When the etch step (*O)3SiH + HCl(g) → (*O)3SiCl + H2(g) (HCl replacing H) on α-cristobalite SiO2(101) with 4.9 Si-H per nm² (A_cell = 1.63 nm²) is calculated with HSE06-D3(BJ)//r²SCAN+rVV10 (remark: r2SCAN+rVV10 missed its lab check on barriers), the reaction barrier measured from the adsorbed initial state is 1.78 eV, the TS energy relative to isolated reactants is 1.51 eV, the E(TS) − E(adsorbed products) is 2.49 eV and the overall reaction barrier, taken as the greatest climb from any state to a later one on the energy profile including desorption is 1.78 eV.
When an In atom (with a share of the trapped electrons; neighbours O at 2.15, 2.16, 2.21, 2.34 and 2.50 Å; nearest metal In at 3.04 Å; 3.4 Å from the defect) at an O vacancy holding one H (charge -1; as H on metal; the missing O was bonded to 1 In, 1 Ga and 1 Zn; nearest metals Ga at 1.8 Å, Zn at 2.1 Å, In at 2.3 Å, Zn at 2.9 Å and Zn at 3.2 Å) in a-InGaZnO₄ at a low density of 5.24 g/cm³ is calculated with HSE06 on r²SCAN geometries (remark: such values missed their lab check, which had only other elements; a learned potential made the glass; it may ionize in a larger cell; metals trap two of the electrons, and in HSE06 such forms are almost never as stable as charge +1; the sign means little, as η is near 1), the ¹¹⁵In NMR quadrupolar coupling parameter C_Q is 172 MHz and the η_Q is 0.90.
We ran HSE on a Si atom (bonded to 4 O at 1.58 to 1.80 Å; 3.0 Å from the defect's centre; 3.8 Å into the amorphous SiO2 from the interface at the Si face (0001) of 4H-SiC) at an O vacancy (charge +2; 5.4 Å into the amorphous SiO2 from the interface at the Si face (0001) of 4H-SiC) in a stack of 4H-SiC substrate with its polar faces covered by nitrided SiO₂ (remark: one small model of the interface; atoms move off their sites) and found that its ground-state intrinsic atomic orbital charge q_IAO of Si is 1.85 e.
We ran harmonic transition-state theory on r²SCAN+rVV10//rev-vdW-DF2 on the reaction Al(EtCp)(CH3)* → Al(EtCp)* + CH3* on Al-terminated RuAl(100) (remark: the same calculation in rev-vdW-DF2 missed its lab check on barriers) and found that its log10 k_fwd (s⁻¹) at 200 °C is -3.6, its log10 k_fwd (s⁻¹) at 300 °C is -0.6, its log10 k_fwd (s⁻¹) at 400 °C is 1.5 and its lg(k_rev/s⁻¹) at 300 °C, site-normalised, unit coverages is 2.7.
When the gas-phase dissociative ionization e⁻ + Ru(EtCp)Et → Ru(EtCp)⁺ + C2H5 + 2 e⁻ is calculated with PBE0-D3(BJ)//ωB97X-D3(BJ) (remark: not checked against measurements), the thermodynamic threshold (T = 0 K) is 8.59 eV.
When NHNH adsorbed on Ru(10-11) is calculated with detailed balance with unit sticking on optB88-vdW//rev-vdW-DF2 (remark: the same calculation in rev-vdW-DF2 missed its lab check on binding energies), the log10 of the thermal desorption rate constant k_des in s⁻¹ at 200 °C is -16.8, the log10 of the thermal desorption rate constant k_des in s⁻¹ at 300 °C is -10.8 and the log10 of the thermal desorption rate constant k_des in s⁻¹ at 400 °C is -6.6.
When the gas-phase protolysis MoO2Cl2 + N2H4 → MoO2(NH2NH)Cl + HCl is calculated with transition-state theory with Eckart tunneling on r²SCAN-D4//ωB97X-D3(BJ) (remark: the same calculation in ωB97M-V missed its lab check on rates), the log10 of the bimolecular rate constant in cm³/(molecule·s) at 100 °C (high-pressure limit) is -16.4, the log10 of the bimolecular rate constant in cm³/(molecule·s) at 200 °C (high-pressure limit) is -16.1, the log10 of the bimolecular rate constant in cm³/(molecule·s) at 300 °C (high-pressure limit) is -15.9 and the log10 of the bimolecular rate constant in cm³/(molecule·s) at 400 °C (high-pressure limit) is -15.7.
We ran HSE06-D3(BJ) on r²SCAN+rVV10 geometries on one Xe atom on free-standing pristine graphene (remark: r2SCAN+rVV10 missed its lab check on the few such cases measured) and found that its physisorption energy E_phys (negative if exothermic) is -0.196 eV.
We ran PBE0-D3(BJ) on r²SCAN+rVV10 geometries on one H2 molecule in amorphous Si₃₀B₈O₇₂ (borosilicate glass, 4 B : 15 Si) (at the bottleneck of one simulation cell, within a ring of 8 Si, 2 B and 10 O, centered 2.05 Å from the nearest atom of the unperturbed glass, shortest contact H···O 2.27 Å) (remark: not checked against measurements; the glass is a bond-switching model) and found that its permeation barrier (highest point on the lowest-barrier path through the glass, relative to the free gas) is 0.40 eV and its diffusion activation energy E_D (maximum along the most favourable pathway through the glass, measured from the most stable site) is 0.56 eV.
We ran HSE on W on Hf's site in free-standing monolayer 1T-HfSe2 (remark: such sites, shapes and spins missed their lab check) and found that its total spin magnetisation (q = +2) is 0.0 Bohr magnetons, its W–Se bond length to the nearest neighbor (q = +2) is 2.37 Å, its Bader net charge on tungsten in charge state +2 is 1.61 e, its total spin magnetisation (q = +1) is 1 Bohr magnetons, its total spin magnetisation (q = 0) is 2 Bohr magnetons and its W–Se bond length to the nearest neighbor (q = 0) is 2.58 Å.
We ran HSE on an Al interstitial defect (Alᵢ) in diamond cubic Si (net charge +1 e) (remark: from a small supercell, whose images affect the defect strongly) and found that its separation between the aluminum atom and each of its 4 nearest silicon atoms is 2.48 Å, its Al–Si bond-stretching stiffness for each of the 4 Si atoms closest to Al is 5.3 eV/Å², its Al–Si distance (5th to 10th nearest Si atoms) is 2.75 Å and its bond-stretching force constant k between Al and its 5th through 10th closest Si atoms is 2.0 eV/Å².
We ran r²SCAN on interstitial O in amorphous In-Ga oxide (In:Ga = 2:1) (at a site where it rests at charge 0 as a peroxide ion, with O bonded to In at 2.14 Å, In at 2.15 Å, and O bonded to In at 2.27 Å, In at 2.28 Å, In at 2.63 Å) (remark: a learned potential made the glass; not checked against measurements, and a related check on crystals missed; one site in one model; includes a lasting rearrangement of the glass) and found that its (0/-2) thermodynamic transition level above the valence band edge is 0.81 eV.